Computed values

monoclinic TiSiO4 (P2), +4.5% [100]/[001] shear strain | MACE-MPA-0 (machine-learned potential) | E(ε) − E(0): 2.601 meV per atom | σ_shear: 1.148 GPa
CuZn4 (C2/m), +3% uniaxial strain along [100], other dimensions held | PBE (remark: doubtful) | E(ε) − E(0): 5.521 meV per atom
Hf2Ti2CN3 (Cm), +1.6% biaxial strain in the (001) plane, other dimensions held | PET-MAD-S 1.6 (machine-learned potential) | E(ε) − E(0): 9.815 meV per atom | average in-plane stress (σxx + σyy)/2 (tensile > 0): 8.633 GPa
tetragonal HfCoNiSi2 (I-4m2), -2.4% (001) biaxial strain | r²SCAN (remark: doubtful) | E(ε) − E(0): 14.63 meV per atom
monoclinic HgZn3S2Se2 (Cm), uniaxial strain ∥ [100]: +1.5% | MACE-MPA-0 (machine-learned potential) | E(ε) − E(0): 1.235 meV per atom | tension-positive uniaxial stress: 1.128 GPa
tetragonal BaSrTi2O6 (P4/mmm), +2.4% (100) biaxial strain | rigid-ion Morse (force field) | E(ε) − E(0): 9.343 meV per atom | average in-plane stress (σxx + σyy)/2 (tensile > 0): 4.839 GPa
orthorhombic InGa2As2Sb (Imm2), +2% (001) biaxial strain | PBEsol | E(ε) − E(0): 5.450 meV per atom | average in-plane stress (σxx + σyy)/2 (tensile > 0): 1.621 GPa
Ga2Al3P3As2 (R3m), +2.25% uniaxial strain along [0001] | GFN1-xTB (tight binding) | E(ε) − E(0): 3.788 meV per atom | tension-positive uniaxial stress: 2.439 GPa
monoclinic WMoS3Se (Cm), +6.75% [001]/[010] shear strain | MACE-MPA-0+D3(BJ) (machine-learned potential) | E(ε) − E(0): 26.71 meV per atom | σ_shear: 6.754 GPa
monoclinic PdP2 (C2/c), +1% (001) biaxial strain | PET-OMat-S (machine-learned potential) | E(ε) − E(0): 1.989 meV per atom | average in-plane stress (σxx + σyy)/2 (tensile > 0): 1.845 GPa
monoclinic SnSi3Ge4 (Cm), -1.5% (100) biaxial strain | r²SCAN | E(ε) − E(0): 6.307 meV per atom | average in-plane stress (σxx + σyy)/2 (tensile > 0): -2.978 GPa
monoclinic TaNb2CN2 (C2), +3.6% biaxial strain in (100), no Poisson relaxation | PET-OMat-S (machine-learned potential) | E(ε) − E(0): 58.61 meV per atom | average in-plane stress (σxx + σyy)/2 (tensile > 0): 21.24 GPa
trigonal ZnS (P3m1), +2.25% [1-100]/[11-20] shear strain | PET-MAD-S 1.6+D3(BJ) (machine-learned potential) | E(ε) − E(0): 0.954 meV per atom | σ_shear: 0.748 GPa
hexagonal WMoS2Se2 (P-6m2), +3% (0001) biaxial strain | PET-OMat-S+D3(BJ) (machine-learned potential) | E(ε) − E(0): 24.69 meV per atom | average in-plane stress (σxx + σyy)/2 (tensile > 0): 6.807 GPa
monoclinic SnGe3Si2N8 (Pm), uniaxial strain ∥ [100]: +1.6% | PBEsol | E(ε) − E(0): 1.376 meV per atom | tension-positive uniaxial stress: 2.472 GPa
HfZrTi2W8 (P3m1), +1.2% biaxial strain in the (0001) plane | PET-MAD-S 1.6 (machine-learned potential) | E(ε) − E(0): 5.428 meV per atom | average in-plane stress (σxx + σyy)/2 (tensile > 0): 4.066 GPa
4H-SiC, uniaxial strain ∥ [1-100]: +2.4% | Vashishta (force field) | E(ε) − E(0): 5.888 meV per atom | tension-positive uniaxial stress: 7.533 GPa
trigonal Cd4SSe2Te (P3m1), +2% biaxial strain in (0001), no Poisson relaxation | PBEsol | E(ε) − E(0): 6.784 meV per atom | average in-plane stress (σxx + σyy)/2 (tensile > 0): 2.058 GPa
cubic In4AsN3 (P-43m), +2.25% uniaxial deformation along [111], cell otherwise fixed | GFN1-xTB (tight binding) | E(ε) − E(0): 2.829 meV per atom | tension-positive uniaxial stress: 2.088 GPa
orthorhombic PdAuSn8 (C222), +2% (001) biaxial strain | PBE (remark: doubtful) | E(ε) − E(0): 5.138 meV per atom
rhombohedral YAl3O6 (R3), uniaxial strain ∥ [0001]: -1.2% | LDA | E(ε) − E(0): 1.242 meV per atom | tension-positive uniaxial stress: -3.547 GPa
monoclinic GeSi2O6 (C2), -0.75% (100) biaxial strain | PET-OMat-S (machine-learned potential) | E(ε) − E(0): 0.431 meV per atom | average in-plane stress (σxx + σyy)/2 (tensile > 0): -0.680 GPa
tetragonal K3TaNb2O9 (P4mm), uniaxial strain ∥ [110]: +1% | PBEsol | E(ε) − E(0): 0.967 meV per atom | tension-positive uniaxial stress: 2.606 GPa
W2Se3Te, sheet, +2.25% uniaxial strain in its plane, at right angles to a shortest lattice vector | Stillinger-Weber (force field) | E(ε) − E(0): 5.677 meV per atom | uniaxial stress (tension positive): 2.475 N/m